DFT results

When the (100) facet of Hg1 Na2 S2 in P2_1/c is calculated with r²SCAN+rVV10, the valence band maximum below the vacuum level is 4.32 eV. We ran r²SCAN+rVV10 on the (01-1) facet of Bi1 O4 Zr1 in P-1 and found that its valence band maximum below the vacuum level is 6.09 eV. When the (01-12) facet of F6 Mn1 Ni1 in R-3 is calculated with r²SCAN+U, the valence band maximum below the vacuum level is 9.58 eV. When the (112) surface of CuAu-ordered InAlAs2 in P-4m2 is calculated with DFT-r2SCAN, the valence band maximum below the vacuum level is 5.39 eV. We ran DFT-r2SCAN on the (100) surface of Cu2HgSnSe2S2 in C2 and found that its valence band maximum below the vacuum level is 5.05 eV. We ran DFT-r2SCAN on the (111) surface of Sc2Sn2O7 in P21/c and found that its valence band maximum below the vacuum level is 6.75 eV. When the (101) facet of MgB2O4 (magnesium metaborate) in Pbcn is calculated with r²SCAN+rVV10, the valence band maximum below the vacuum level is 7.16 eV. We ran DFT-r2SCAN on the (101) surface of Cs2Li2TiO4 in P-1 and found that its valence band maximum below the vacuum level is 3.88 eV. When the (11-20) facet of Br6 Cd1 Rb4 in R-3c is calculated with DFT-r2SCAN, the valence band maximum below the vacuum level is 5.93 eV. We ran DFT-r2SCAN on the (101) facet of Bi2 O2 Sr5 in P4/mmm and found that its valence band maximum below the vacuum level is 3.38 eV. When the (0001) facet of GeS2 (germanium(IV) sulfide) in R-3m is calculated with r²SCAN+rVV10, the valence band maximum below the vacuum level is 6.70 eV. We ran DFT-r2SCAN on the (100) facet of O8 Pb2 Te3 in Cmcm and found that its valence band maximum below the vacuum level is 5.73 eV. When the (001) facet of Te2O5 (tellurium pentoxide) in P2_1 is calculated with r²SCAN+rVV10, the valence band maximum below the vacuum level is 7.37 eV. When the (001) facet of Ir1 O5 Sr2 in Pnma is calculated with DFT-r2SCAN, the valence band maximum below the vacuum level is 3.71 eV. When the (100) facet of BaC4O4 (barium squarate) in I4/mcm is calculated with r²SCAN+rVV10, the valence band maximum below the vacuum level is 5.34 eV. We ran r²SCAN+U on the (12-1) surface of RaCaCrF7 in P21/c (no spin) and found that its valence band maximum below the vacuum level is 6.43 eV. When the (010) facet of wolframite-type zinc molybdenum oxide is calculated with r²SCAN+rVV10, the valence band maximum below the vacuum level is 7.40 eV. We ran DFT-r2SCAN on the (0001) facet of Cs1 Cu3 O2 in P-3m1 and found that its valence band maximum below the vacuum level is 2.10 eV. We ran DFT-r2SCAN on the (100) facet of Ba2 Ir3 O8 in C2/m and found that its valence band maximum below the vacuum level is 1.64 eV. We ran DFT-r2SCAN on the (100) facet of Be1 Hg1 N4 Si2 in I-4 and found that its valence band maximum below the vacuum level is 5.48 eV. When the (010) facet of wurtz-stannite Ag2CdGeS4 is calculated with DFT-r2SCAN, the valence band maximum below the vacuum level is 5.70 eV. When the (111) facet of La2 Ni1 O6 Os1 in P2_1/c is calculated with DFT-r2SCAN, the valence band maximum below the vacuum level is 4.35 eV. When the (0001) surface of SrGeTeO6 in P312 is calculated with DFT-PBEsol, the valence band maximum below the vacuum level is 4.43 eV. We ran DFT-r2SCAN on the (010) facet of Cs1 Mn1 Se3 Sm1 in Cmcm (remark: 4f levels left out) and found that its valence band maximum below the vacuum level is 3.05 eV. We ran r²SCAN+rVV10 on the (100) facet of Bi1 P2 Se6 Tl1 in P2_1/c and found that its valence band maximum below the vacuum level is 5.36 eV. When the (001) facet of Al4 La4 O15 Sr1 Ti1 in Pmma is calculated with DFT-r2SCAN, the valence band maximum below the vacuum level is 6.52 eV. When the (010) facet of Ba1 In4 Se7 in Pc is calculated with r²SCAN+rVV10, the valence band maximum below the vacuum level is 5.85 eV. We ran DFT-r2SCAN on the (010) facet of Mo2 O8 Sn1 in P2/c and found that its valence band maximum below the vacuum level is 9.03 eV. We ran r²SCAN+rVV10 on the (101) facet of Bi1 Ga1 S3 in P2_1/m and found that its valence band maximum below the vacuum level is 6.01 eV. When the (30-1) facet of Mg2 P3 Sb1 Si2 in C2 is calculated with DFT-r2SCAN, the valence band maximum below the vacuum level is 5.20 eV. When the (001) facet of P4 Rb2 Si1 Zn3 in Ibam is calculated with r²SCAN+rVV10, the valence band maximum below the vacuum level is 1.75 eV. We ran r²SCAN+U on the (100) facet of Bi1 Ga1 Mn1 O5 in Pbam and found that its valence band maximum below the vacuum level is 5.77 eV.